First-principles data

Q: What does HSE06 on r²SCAN geometries give for an O atom (bonded to 1 In and 2 Ga; 2.75 Å from the defect) at interstitial H (charge +1; as a hydroxyl; nearest metals Ga at 2.5 Å, In at 2.6 Å, Ga at 2.6 Å, Ga at 2.7 Å and In at 2.8 Å) in amorphous InGaO_x (In/Ga = 1/1) (remark: such values missed their lab check; a learned potential made the glass; includes a lasting rearrangement of the glass)?
A: The nuclear quadrupole coupling constant C_Q of ¹⁷O is 5.97 MHz.